Simulation summary

| Formula | Case | Theory | Remark | Result |
|---|---|---|---|---|
| amorphous form of InGaZnO4 | O atom (bonded to 1 Ga and 2 Zn; to 1 In, 1 Ga and 2 Zn without the defect; 3.21 Å from the defect) at an O vacancy with one H 3.5 Å away (charge -1; as H on metal; the missing O was bonded to 3 In and 1 Zn; the metals nearest to the vacant site are Zn at 1.5 Å, Zn at 1.7 Å, Zn at 1.8 Å, Zn at 2.4 Å and Zn at 3.2 Å) | DFT-r2SCAN | such values missed their lab check; a learned potential made the glass; metals trap two of the electrons, and in HSE06 such forms are almost never as stable as charge +1; includes a lasting rearrangement of the glass | quadrupole coupling C_Q of ¹⁷O -4.06 MHz; field-gradient asymmetry η 0.62 |
| amorphous In-Ga-O with In:Ga = 2:1 | O atom (bonded to 2 In and 1 Ga; to 3 In and 1 Ga without the defect; 2.14 Å from the defect) at an O vacancy (charge +2; the missing O was bonded to 2 In and 1 Ga; nearest metals Ga at 2.1 Å, In at 2.3 Å, In at 2.4 Å, In at 3.4 Å and In at 3.6 Å) | HSE06 on r2SCAN geometries | such values missed their lab check; a learned potential made the glass | quadrupole coupling C_Q of ¹⁷O 4.17 MHz |